DFT results

At the PBEsol level, Cr_B in cubic boron arsenide [F-43m, cubic] (charge state 0, 3 unpaired spins) (remark: from a small supercell, whose images affect the defect strongly; rough, as an atom is too loosely held to be harmonic) shows a radial force constant kr between Cr and each of its 4 nearest As neighbours of 12.5 eV/Å².